{"formula": "FeCaOSe", "sg": "Cmc2₁, #36", "xc": "r²SCAN and HSE06", "ν of the strongest IR band [cm-1]": 560, "maximum IR mode intensity [km/mol]": 471, "total intensity of the IR-active modes [km/mol]": 1803, "ω_LO,max [cm-1]": 626}
{"formula": "FeMn₂BaSi₂O₉", "sg": "C2, #5", "case": "at 300 K", "xc": "r²SCAN+U", "frequency at which the normalised accumulated lattice thermal conductivity for 100 nm crystallites reaches 50% [cm-1]": 82, "frequency at which the normalised accumulated lattice thermal conductivity for 100 nm crystallites reaches 90% [cm-1]": 490}
{"formula": "Zr₂CaSrO₆", "sg": "Cmmm, #65", "xc": "r²SCAN", "remark": "has imaginary modes; without LO-TO splitting", "highest phonon wavenumber at q = 0 (without LO–TO splitting) [cm-1]": 767}
{"formula": "U₂SrS₅", "sg": "P2₁/c, #14", "xc": "r²SCAN", "shortest U–S distance [Å]": 2.66, "shortest Sr–S distance [Å]": 3.00}